Simulation summary

Q: What does DFT-PBEsol give for the band of the O-H stretch of OH bonded to B (one mode per cell) at the reacting site before the step B-O-H* + HfCl4 → B-O-HfCl3* + HCl (earlier: BCl3 binds at O-H and loses Cl as HCl, then H2O replaces the grafted group's Cl with OH, releasing HCl (twice)) on α-cristobalite SiO<sub>2</sub>(101) with a single-silanol density of 4.9 nm⁻² (slab model with a cell area of 1.6 nm²) (remark: not checked against measurements; rough, from few k-points)?
A: The integrated IR absorption intensity per cell, summed over both in-plane polarisations is 52 km/mol.